## wurtzite aluminum nitride, Mn replacing Al, charge 0, spin 2, about C3v symmetry, nucleus: Al with 4 N at 1.89 to 1.92 Å, 4.93 Å from the atom with the most spin
HSE06 results
remark: the isotropic part lacks core polarization
²⁷Al Fermi contact coupling A_iso: 0.23 MHz
²⁷Al anisotropic hyperfine constant b (A∥ = a + 2b): 0.15 MHz

## Ga-Zn-O in the amorphous phase (Ga:Zn at. ratio 1:1), O atom (bonded to 2 Ga and 1 Zn; 3.10 Å from the defect) at interstitial H (charge +1; as a hydroxyl; nearest metals Ga at 2.3 Å, Ga at 2.3 Å, Zn at 2.4 Å, Ga at 2.7 Å and Zn at 3.0 Å)
HSE06 on r²SCAN geometries results
remark: such values missed their lab check; a learned potential made the glass; includes a lasting rearrangement of the glass; the sign means little, as η is near 1
¹⁷O quadrupolar coupling constant C_Q: 4.90 MHz

## O out-diffusion at the Pt(111) surface, the most weakly bound atom of an adsorbed layer of 4.2 O atoms/nm² (2 per cell), with the others left on the surface, from its most stable site up to 2.15 Å deep to that on the surface
r²SCAN+rVV10 on rescaled rev-vdW-DF2 geometries results
remark: not checked against measurements
overall classical barrier height (ZPE excluded): 0.22 eV

## hydroxylated anatase TiO2(001), with 4.7 terminal OH per nm², C atom (bonded to 3 H and O; one of 4 alike) of intact adsorbed Hf(OMe)4, coverage 0.78 per nm²
r²SCAN+rVV10 results
remark: the real surface's full reconstruction is left out
r(C-H): 1.09 angstrom
r(C-O): 1.43 angstrom
height along the surface normal, measured from the adsorbate-free slab's topmost heavy atom: 1.4 angstrom

## gaseous HCOCl, name: formyl chloride
binary-encounter-Bethe (BEB) theory on G0W0 levels//ωB97X-D3(BJ) results
remark: not checked against measurements
peak position of the electron-impact ionization cross section: 81 eV

## orthorhombic Lu2Ni2In [Cmmm], with the a axis shorter than b
HSE06 results
remark: not checked against measurements
combined area of the spin-up and spin-down Fermi surfaces: 23.2 Å⁻²
mean Fermi velocity v_F: 7.54 ×10⁵ m/s
electronic density of states at the Fermi energy, N(E_F): 0.422 states/(eV atom)

## hexagonal AuSn [P63/mmc], decohesion between adjacent (10-10) planes, NiAs-type structure, cut between atomic planes 1.26 Å apart, with Sn outermost on both sides
r²SCAN results
decohesion energy without relaxation at a separation of 1.4 Å beyond the equilibrium interplanar spacing: 0.914 J/m^2
decohesion energy without relaxation at a separation of 1.9 Å beyond the equilibrium interplanar spacing: 1.085 J/m^2
decohesion energy without relaxation at a separation of 2.6 Å beyond the equilibrium interplanar spacing: 1.211 J/m^2
decohesion energy without relaxation at a separation of 3.6 Å beyond the equilibrium interplanar spacing: 1.274 J/m^2
rigid separation energy in the large-separation limit: 1.302 J/m^2

## 2L AlS with parallel GaSe-type layers, sliding AbbA BccB → AbbA CaaC, sites lettered from the bottom, anions in capitals
HSE06-D3(BJ) on r²SCAN+rVV10 geometries results
remark: not checked against measurements
electrostatic potential step change (top − bottom, in vacuum): -22.9 mV
magnitude of ΔP_2D/2 on switching (out-of-plane dipole per unit area): 0.101 pC/m

## cubic ordered In0.25Al0.75P [P-43m], Pb replacing In, an ordered alloy
HSE06 results
remark: spin-orbit coupling matters here, and is left out; a lower state may be missing; the host's gap may be too narrow; this method missed its lab check
transition level ε(0/+) measured from the VBM: 1.81 eV
donor ionization energy (0/+): 0.59 eV
acceptor ionization energy (−/0): 2.22 eV
transition level ε(−/0) measured down from the CBM: 0.19 eV

## Ta(CH3O)4* decomposition to Ta(CH3O)3* and CH3O* over the N-terminated (10-11) facet of epsilon-TaN
rev-vdW-DF2 results
TS Ta···O distance (bond cleavage): 2.73 angstrom
magnitude of the imaginary frequency at the transition state in the rigid-slab approximation: 132 1/cm
q_Bader(ads) at the TS: -0.26 e
ZPE correction to E_a,fwd: -0.06 eV

## amorphous In-Ga-Zn-O (In:Ga:Zn = 2:1:2), In atom (bonded to 5 O; to 6 O without the defect; 3.45 Å from the defect) at interstitial H (charge -1; as a hydroxyl; nearest metals Zn at 2.5 Å, In at 2.8 Å, In at 3.0 Å, In at 3.1 Å and Zn at 3.2 Å)
r²SCAN results
remark: such values missed their lab check, which had only other elements; a learned potential made the glass; metals trap two of the electrons, and in HSE06 such forms are almost never as stable as charge +1
C_Q (e²qQ/h) of ¹¹⁵In: 164 MHz
asymmetry η_Q of the quadrupole coupling tensor: 0.59

## 4H-SiC [P63mc], Cl on C's site next to interstitial F, 4H polytype, charge +1, spin 1/2, on the hexagonal site of C, about C1 symmetry, nucleus: Si with 4 C at 1.87 to 1.90 Å, 3.15 Å from the atom with the most spin
PBEsol on HSE06 geometries results
remark: the isotropic part lacks core polarization
²⁹Si Fermi contact term: -28.0 MHz
²⁹Si dipolar hyperfine coupling T (A∥ = a_iso + 2T): -1.14 MHz